When a FeO6SbSr2(110) slab in I4/m (outermost layer O, subsurface FeSbO2, from the bulk band edges) is calculated with HSE06, the ionization potential is 6.65 eV.
When an InNbO4(110) slab in C2/m (outermost layer O, subsurface O and In, from the bulk band edges) is calculated with r²SCAN, the ionization potential is 7.34 eV.
We ran r²SCAN+rVV10 on the (101) surface of HgZn2Te3 in Cc (ending in Te over HgZn2Te, from the bulk band edges) and found that its ionization potential is 5.24 eV.
When the (101) surface of tetragonal Ruddlesden-Popper Sr3Hf2O7 in I4/mmm (ending in half a plane of Sr over O, Sr and O, from the bulk band edges) is calculated with r²SCAN, the ionization potential is 4.36 eV.
When a Cd2HgSeTe2(010) slab in Cmc21 (outermost layer HgTe2Se, subsurface 2 Cd, from the bulk band edges) is calculated with r²SCAN+rVV10, the ionization potential is 5.52 eV.
We ran HSE06 on a Cl5K2MoO(100) slab in Pnma (outermost layer half a plane of Cl, subsurface Cl, from the bulk band edges) and found that its ionization potential is 7.49 eV.
When the (110) surface of Rb2CuBr2Cl2 in Cmce (ending in half a plane of Cl over half a plane of Br, half a plane of Rb, half a plane of Cu, half a plane of Rb, half a plane of Br, half a plane of Cl and Cl, from the bulk band edges) is calculated with HSE06, the ionization potential is 7.14 eV.
We ran HSE06 on a double perovskite CoFeLa2O6(11-20) slab in R-3 (outermost layer 2 O, subsurface O, from the bulk band edges) and found that its ionization potential is 6.66 eV.
We ran r²SCAN on the (100) surface of Ba(OH)Br in Pnma (ending in Br over O, from the bulk band edges) and found that its ionization potential is 7.13 eV.
We ran HSE06 on an As2Cs4MnS8(-111) slab in P-1 (outermost layer S, subsurface 2 Cs, from the bulk band edges) and found that its ionization potential is 5.04 eV.
We ran HSE06 on a BaMg2O8P2(01-15) slab in R-3 (outermost layer O, subsurface O, from the bulk band edges) and found that its ionization potential is 8.72 eV.
When a P4RuSi4(101) slab in P1 (outermost layer half a plane of P, subsurface Si, from the bulk band edges) is calculated with r²SCAN, the ionization potential is 5.10 eV.
When a BaPt2S3(001) slab in P41212 (outermost layer BaS2 (out of BaS3), subsurface 2 Pt, from the bulk band edges) is calculated with HSE06, the ionization potential is 4.33 eV.
When a Th3P4-type N4Zr3(110) slab (outermost layer half a plane of Zr, subsurface ZrN, from the bulk band edges) is calculated with HSE06, the ionization potential is 3.22 eV.
When SnS (Pnma) is measured, the ionisation energy is 4.71 eV (single crystal, 300 K, XPS). We ran HSE06 on the (010) surface of SnS in P212121 (ending in half a plane of Sn over Sn, from the bulk band edges) and found that its ionization potential is 5.24 eV.
We ran r²SCAN+rVV10 on a C6H12N2O6P2Zn2(001) slab in P21/c (outermost layer Zn, subsurface O, from the bulk band edges) and found that its ionization potential is 7.36 eV.
When a F6GaRh(10-11) slab in R-3 (outermost layer half a plane of Ga, subsurface F, from the bulk band edges) is calculated with r²SCAN, the ionization potential is 7.07 eV.
When an Al4O7Zn(100) slab in C2/c (outermost layer half a plane of ZnO, subsurface AlO2, from the bulk band edges) is calculated with r²SCAN, the ionization potential is 7.59 eV.
We ran HSE06 on the (010) surface of AgBS2 in C2/c (ending in 2 S over Ag, from the bulk band edges) and found that its ionization potential is 5.94 eV.
When a CrF4(310) slab in C2/c (outermost layer F, subsurface half a plane of F, F, half a plane of F, F, F, Cr2F, 2 F, half a plane of F, F, 2 Cr, 3 F, half a plane of F and F, from the bulk band edges) is calculated with r²SCAN+U+rVV10, the ionization potential is 9.39 eV.
When an ordered In1.5Ga0.5O3(332) slab in Ia-3 (outermost layer 2 O (out of In4O8), subsurface O, half a plane of In2O2, 2 Ga, In2O (out of In2O2) and O, from the bulk band edges) is calculated with r²SCAN, the ionization potential is 6.65 eV.
When the (001) surface of Ag2BeSnS4 in I-42m (ending in half a plane of Ag over 2 S, from the bulk band edges) is calculated with r²SCAN, the ionization potential is 4.82 eV.
We ran HSE06 on a BeCd3S4(102) slab in I-42m (outermost layer S, subsurface Cd3BeS2, from the bulk band edges) and found that its ionization potential is 6.73 eV.
We ran r²SCAN on a LuO9Ru3(010) slab in P21/m (outermost layer LuO2.5 (out of LuO3), subsurface 2 O, from the bulk band edges) and found that its ionization potential is 5.14 eV.